Computed values

## amorphous In-Ga-Zn oxide (In:Ga:Zn = 3:1:2), O atom (bonded to 4 In; 2.35 Å from the defect) at interstitial H (charge -1; as H on metal; nearest metals In at 1.8 Å, In at 2.0 Å, In at 2.8 Å, In at 3.0 Å and In at 3.4 Å)
HSE06 on r2SCAN geometries results
remark: such values missed their lab check; a learned potential made the glass; usually not the lowest form at this charge; includes a lasting rearrangement of the glass
C_Q(¹⁷O): 0.19 MHz

## amorphous InGaZnO_x (In/Ga/Zn molar ratio 1/3/2), O atom (bonded to 1 In, 1 Ga and 2 Zn; 3.08 Å from the defect) at interstitial H (charge -1; as a hydroxyl; nearest metals Zn at 2.3 Å, Ga at 2.4 Å, Ga at 2.4 Å, In at 2.8 Å and In at 3.2 Å)
r2SCAN results
remark: such values missed their lab check; a learned potential made the glass; metals trap two of the electrons, and in HSE06 such forms are almost never as stable as charge +1; includes a lasting rearrangement of the glass
C_Q(¹⁷O): 3.29 MHz
EFG asymmetry parameter η: 0.51

## amorphous In-Ga-Zn oxide (In:Ga:Zn = 1:1:2), O atom (bonded to 2 In, 1 Ga and 1 Zn at 1.86 to 2.23 Å), defect-free, quenched sample 2
r2SCAN results
remark: such values missed their lab check; a learned potential made the glass
C_Q(¹⁷O): 2.84 MHz
EFG asymmetry parameter η: 0.83

## amorphous InGaZnO4 generated with a cooling rate of 3 K/ps, O atom (bonded to 1 In, 1 Ga and 2 Zn at 1.94 to 2.15 Å), defect-free, quenched sample 3
r2SCAN results
remark: such values missed their lab check; a learned potential made the glass
C_Q(¹⁷O): 2.83 MHz
EFG asymmetry parameter η: 0.15